First-principles data

NaCl·H₂O (space group Pmma) by r2SCAN + SOC => r2SCAN gap with SOC 5.80 eV
C₁₆H₁₃ClO₃ (space group P1̄) by r2SCAN + SOC => r2SCAN gap with SOC 2.50 eV
Na₂YNpO₆ (space group P2₁/c) by r2SCAN + SOC => r2SCAN gap with SOC 1.11 eV
KSeH (space group R3m) by r2SCAN + SOC => r2SCAN gap with SOC 3.19 eV
AcSc(BO₃)₂ (space group R3̄) by r2SCAN + SOC => r2SCAN gap with SOC 5.44 eV
Rb2Na2CdP2 (space group R-3m) by r2SCAN + SOC => r2SCAN gap with SOC 1.11 eV
Ba₆As₃N (space group R3̄) by r2SCAN + SOC => r2SCAN gap with SOC 0.89 eV
Rb₃Cu₃As₂ (space group R3̄m) by r2SCAN + SOC => r2SCAN gap with SOC 1.61 eV
Tl2PtBr2Cl4 (space group I4/mmm) by r2SCAN + SOC => r2SCAN gap with SOC 1.30 eV
In2Te3 (space group I41md) by r2SCAN + SOC => r2SCAN gap with SOC 1.31 eV; vs observed: In2Te3 (sphalerite, high-temperature, F-43m): band gap 1.0 eV (298 K, approximate)
ordered GaSe₀.₅S₀.₅ (space group P3̄m1) by r2SCAN + SOC => r2SCAN gap with SOC 1.73 eV
Ca₂AlNbO₆ (space group I4/m) by r2SCAN + SOC => r2SCAN gap with SOC 3.81 eV
tetragonal tungsten bronze Ba₃ZrTa₄O₁₅ by r2SCAN + SOC => r2SCAN gap with SOC 2.74 eV
Ba₂SiTe₄ (space group P2₁/m) by r2SCAN + SOC => r2SCAN gap with SOC 1.30 eV
tetrafluorobenzene (space group C2/c) by r2SCAN + SOC => r2SCAN gap with SOC 4.02 eV
Na₂HgPdF₈ (space group P2/m) by r2SCAN + SOC => r2SCAN gap with SOC 2.17 eV